Calculated properties

compound & case & functional & remark & result \\
\hline
amorphous HfO2 with 6.7 OH per nm² & reaction Hf(NMe2)4 → HfC8H24N4(H)* (in which the surface's O-H bond parts, with what it took from the surface in brackets; Hf(NMe2)4 = tetrakis(dimethylamido)hafnium) at a full inhibitor layer of butyltrihydroxysilane (bound by Si(nBu)(OH)3 + OH* → SiC4H11O3* + H2O; 4.2 per nm²), less one molecule per cell,, 1.19 nm² cell, gas at 10 Pa & transition-state theory on HSE06-D3(BJ)//r2SCAN+rVV10 & not checked against measurements; from a constrained structure, not a true saddle; one patch of a glass that a learned potential made; the reference layer relaxed to a lower form; with estimated vibrations & log10 of the rate constant of the reaction from the adsorbed state in s⁻¹ (250 °C) 6.8 \\
clean TiN(100) & reaction [C6H5N]H* + AlHMe2 → [C6H5N]AlHMe* + CH4 (AlHMe2 = hydridodimethylaluminium) at a full inhibitor layer of aniline (bound by aniline → C6H6N* + ½ H2; 4.5 per nm²), 1.78 nm² periodic slab, gas held at 10 Pa & transition-state theory on optB88-vdW//r2SCAN+rVV10 & not checked against measurements; from a constrained structure, not a true saddle; the top may be a constrained point on the way into the layer; with estimated vibrations & log10 of the net rate per site in s⁻¹, ignoring competing reactions (150 °C) -10.2; log10 of the net rate per site in s⁻¹, ignoring competing reactions (250 °C) -8.7; log10 of the net rate per site in s⁻¹, ignoring competing reactions (350 °C) -7.7 \\
W(110), with half a layer of O in threefold hollows (2×1) & reaction Hf(NMe2)4 → C8H23HfN4* + H* (by C-H scission, on the surface's metal atoms; Hf(NMe2)4 = tetrakis(dimethylamido)hafnium) at a full inhibitor layer of aniline (bound by aniline → C6H6N* + ½ H2; 3.5 per nm²), 1.70 nm² cell & r2SCAN+rVV10 & not checked against measurements & transition-state energy (relative to the separated reactants) 1.04 eV; activation barrier (from the adsorbed state) 1.71 eV; shift of the transition-state energy by the inhibitor (inhibited less uninhibited surface, each at its best site) 3.44 eV \\
chlorine-functionalized SiO$_2$(101) in the α-cristobalite phase with 4.9 Cl per nm² & reaction MoCl5 → MoCl4(Cl)* + Cl* (in which the surface's Si-Cl bond parts, with what it took from the surface in brackets), 1.63 nm² periodic slab, gas held at 10 Pa & transition-state theory on optB88-vdW//r2SCAN+rVV10 & r2SCAN+rVV10 missed its lab check on sticking probabilities & Arrhenius activation energy of the reaction from the adsorbed state (250 °C) 1.34 eV; log10 of the rate constant of the reaction from the adsorbed state in s⁻¹ (250 °C) -1.2; log10 of the reverse rate constant in s⁻¹ (250 °C) -1.5; log10 of the forward rate per site in s⁻¹, ignoring the reverse reaction (250 °C) -10.0 \\